Calculations on In2Ba3O5F2 (I4/mmm) with DFT (r2SCAN) yield a principal component of the electric field gradient at the indium site of 9.91 ×10²¹ V/m², a quadrupole asymmetry parameter for indium of 0.00, an In quadrupolar coupling constant CQ (absolute value) of 185 MHz, a position of the highest-frequency peak in the indium NQR spectrum of 30.8 MHz, a principal component of the electric field gradient at the fluorine site of 0.66 ×10²¹ V/m² and a quadrupole asymmetry parameter for fluorine of 0.00.

With DFT (r2SCAN), we obtain for Al3CoSc2 (P63/mmc) a bare Drude plasma energy of 1.87 eV, a lowest principal unscreened plasma frequency of 1.62 eV, a lowest plasmon energy ħω_pl of 16.20 eV, a Q_LSP (−ε′/ε″) at 633 nm of 0.02, a solar absorptance of an opaque sample of 43 % and a visible light transmittance of a 10 nm film of 21 %.